Computed values

| Formula | Space group | System | Method | Remark | Surface energy [J/m²] |
|---|---|---|---|---|---|
| WC-type vanadium(III) nitride | - | (20-21) slab | r²SCAN | - | 3.2 |
| chalcopyrite ZnGeSb2 | I-42d | (100) surface | r²SCAN | - | 0.6 |
| RbYS2 | R-3m | (10-17) surface | r²SCAN | - | 0.5 |
| Be2SnGeP4 | I-4 | (123) slab | r²SCAN+rVV10 | may be polar | 1.3 |
| Sc4CoGe8 | Pmm2 | (001) surface, no spin | GGA-PBEsol | - | 1.3 |
| CdZn31O16Se16 | C2 | (210) slab | r²SCAN | - | 0.6 |
| Ca3(BO3)2 (tricalcium borate) | R-3c | (0001) slab | r²SCAN | - | 0.7 |
| Ag16MnGe7O24 | P1 | (011) slab | r²SCAN | may be polar | 0.7 |
| Ti2HgN | P63/mmc | (10-11) slab | r²SCAN | - | 1.8 |
| NdVGe3 | P63/mmc | (10-10) surface | r²SCAN | - | 1.1 |
| Ag3Sn2Si3P6 | I-43m | (211) slab | r²SCAN | may be polar | 0.9 |
| CaZn2F6 | Pnma | (111) surface | r²SCAN | - | 0.6 |
| HfCo2B2 | I4/mmm | (103) slab, no spin | r²SCAN | - | 2.9 |
| ilmenite-type MnGeO3 | R-3 | (0001) surface | r²SCAN | - | 0.8 |
| Rh5Ge3 | Pbam | (210) slab | r²SCAN | - | 1.7 |
| NbAs (niobium monoarsenide) | I41md | (114) slab | r²SCAN | - | 2.0 |
| CuIn2Ga2Sb2PTe2 | I-4m2 | (001) surface | r²SCAN+rVV10 | may be polar | 1.0 |
| FePd6Bi | Fm-3m | (331) slab | r²SCAN | - | 1.4 |
| SrMg8Zn4 | I4/mmm | (211) slab | r²SCAN | - | 0.9 |
| Cu3Ga | P63/mmc | (30-31) slab | r²SCAN | - | 1.4 |
| HfAsS | Immm | (011) slab | r²SCAN+rVV10 | - | 0.8 |
| corundum-type Mg4Ta2O9 | - | (10-12) slab | r²SCAN | - | 1.3 |
| W31Cd | Fm-3m | (211) slab | r²SCAN | - | 3.6 |
| Hf2Cu2Ga3 | Cmcm | (150) slab | r²SCAN | - | 1.8 |
| ZrVMo | Imma | (031) slab | r²SCAN | - | 2.5 |
| Tb6CoBi2 | P-62m | (11-20) slab | r²SCAN | - | 0.9 |
| Sr2Mg(BO3)2 | C2/m | (11-2) slab | r²SCAN | - | 0.7 |
| Hg3Sb2As4 | C2/c | (20-1) surface | r²SCAN+rVV10 | - | 0.4 |
| CaScPd2 | P4/mmm | (102) slab | r²SCAN | - | 1.1 |
| Pb5Zr2Ti3O15 (PZT 40/60) | Pmm2 | (010) slab | r²SCAN | - | 0.7 |
| Zr3AlO | Pm-3m | (110) surface | r²SCAN+rVV10 | - | 1.8 |
| Sc2Hf2N3 | C2/m | (101) slab | r²SCAN | - | 1.7 |